Calculated properties

Formula; Symmetry; Theory; Result
RbNaLiAs; R3m; r2SCAN+rVV10; "mean atoms-in-molecules (AIM) charge on Rb 0.68 e; mean atoms-in-molecules (AIM) charge on Na 0.76 e; mean atoms-in-molecules (AIM) charge on Li 0.86 e; mean atoms-in-molecules (AIM) charge on As -2.29 e"
Cs3PdS2; R-3c; r2SCAN+rVV10; volume 38.8 Å³/atom
KCeVS4; No. 11; r2SCAN+rVV10; "potassium 3p occupation number per atom 6.0; normalized first moment of the occupied K 3p projected density of states about E_F -14.19 eV; cerium 5d occupation number per atom 1.8; cerium 4f occupation number per atom 1.2; normalized first moment of the occupied Ce 4f projected density of states about E_F -0.53 eV; vanadium 3d occupation number per atom 3.7"
CsKRhCl6; No. 149; HSE; theoretical minimum direct band gap 1.59 eV
glaserite-type Na2BaMg(PO4)2; No. 164; r2SCAN shifted to the HSE06 gap; "long-wavelength refractive index 1.63; high-frequency relative permittivity 2.66; refractive index at a wavelength of 589 nm 1.64; birefringence Δn at long wavelengths 0.017; optical anisotropy Δn (589 nm) 0.017; reciprocal dispersive power 76"
SrLaFeSnO6; No. 7; r2SCAN+U; "C11 283 GPa; C12 115 GPa; C13 130 GPa; C22 255 GPa; C23 108 GPa; C33 268 GPa"
C20H13ClO2S; P-1; r2SCAN+rVV10 shifted to the HSE06 gap; "refractive index at 589 nm for light polarized at 36° to a 1.73; refractive index n at 26° from [010] (λ = 589 nm) 1.91; n at 589 nm along the indicatrix axis 42° from the crystallographic c axis 2.34"
Mg3Hf2Ni2; No. 65; r²SCAN; "real part of the dielectric constant at a wavelength of 633 nm -7.6; ε_2 at 633 nm 21"
MnSc3Hf3N8; R-3m; r²SCAN; "mean atoms-in-molecules (AIM) charge on Mn 1.59 e; mean atoms-in-molecules (AIM) charge on Sc 1.87 e; mean atoms-in-molecules (AIM) charge on Hf 2.31 e; mean atoms-in-molecules (AIM) charge on N -1.76 e"
ordered CuW0.75Mo0.25O4; No. 1; r2SCAN+U; net magnetization 0.00 μ_B/atom
Ta5Te8; No. 12; r2SCAN+rVV10; formation energy per atom -0.37 eV per atom
BiRuTe; No. 14; r²SCAN; bulk modulus B_0 107 GPa
Ba2AgAl3Sn4; No. 115; r²SCAN; "barium 5p occupation number per atom 6.0; normalized first moment of the occupied Ba 5p projected density of states about E_F -14.24 eV; silver 4d occupation number per atom 9.8; normalized first moment of the occupied Ag 4d projected density of states about E_F -5.00 eV; aluminum 3p occupation number per atom 2.2; normalized first moment of the occupied Al 3p projected density of states about E_F -3.84 eV"
W5Mo; Cmmm; r²SCAN; "C44 175 GPa; C55 144 GPa; C66 144 GPa"
La2Mg6In3; P-62m; r²SCAN; bulk resistivity times mean free path along the axis where the product is largest 29.5 ×10⁻¹⁶ Ω m²
C4H10ClNO3; No. 4; r2SCAN+rVV10; theoretical VBM–CBM gap 5.53 eV